First-principles data

compound & symmetry & method & result \\
\hline
BaMn₂V₂O₈ & I4₁/acd & r2SCAN+U & rms vibrational amplitude of barium along a single axis at T = 298 K 0.102 Å; rms vibrational amplitude of manganese along a single axis at T = 298 K 0.083 Å; rms vibrational amplitude of vanadium along a single axis at T = 298 K 0.076 Å; rms vibrational amplitude of oxygen along a single axis at T = 298 K 0.098 Å \\
FeC₆H₂O₄N₂·2H₂O & P1̄ & r2SCAN+rVV10 & rms vibrational amplitude of iron along a single axis at T = 298 K 0.123 Å; rms vibrational amplitude of carbon along a single axis at T = 298 K 0.118 Å; rms vibrational amplitude of oxygen along a single axis at T = 298 K 0.144 Å; rms vibrational amplitude of nitrogen along a single axis at T = 298 K 0.118 Å; rms vibrational amplitude of hydrogen along a single axis at T = 298 K 0.182 Å \\
CrON & C2/m & DFT-r2SCAN & rms vibrational amplitude of chromium along a single axis at T = 298 K 0.049 Å; rms vibrational amplitude of oxygen along a single axis at T = 298 K 0.062 Å; rms vibrational amplitude of nitrogen along a single axis at T = 298 K 0.056 Å \\
CaAuBi & F-43m & r2SCAN+rVV10 & rms vibrational amplitude of calcium along a single axis at T = 298 K 0.105 Å; rms vibrational amplitude of gold along a single axis at T = 298 K 0.111 Å; rms vibrational amplitude of bismuth along a single axis at T = 298 K 0.089 Å \\
La₂ZrS₅ & Pnma & DFT-r2SCAN & rms vibrational amplitude of lanthanum along a single axis at T = 298 K 0.084 Å; rms vibrational amplitude of zirconium along a single axis at T = 298 K 0.078 Å; rms vibrational amplitude of sulfur along a single axis at T = 298 K 0.089 Å \\
CaSbF5 & P21/c & DFT-r2SCAN & rms vibrational amplitude of calcium along a single axis at T = 298 K 0.122 Å; rms vibrational amplitude of antimony along a single axis at T = 298 K 0.104 Å; rms vibrational amplitude of fluorine along a single axis at T = 298 K 0.146 Å \\
Yb4OCl6 & P63mc & DFT-r2SCAN & rms vibrational amplitude of ytterbium along a single axis at T = 298 K 0.122 Å; rms vibrational amplitude of oxygen along a single axis at T = 298 K 0.101 Å; rms vibrational amplitude of chlorine along a single axis at T = 298 K 0.126 Å \\
AgCu₂VSe₄ & P4̄2m & DFT-r2SCAN & rms vibrational amplitude of silver along a single axis at T = 298 K 0.151 Å; rms vibrational amplitude of copper along a single axis at T = 298 K 0.127 Å; rms vibrational amplitude of vanadium along a single axis at T = 298 K 0.094 Å; rms vibrational amplitude of selenium along a single axis at T = 298 K 0.114 Å \\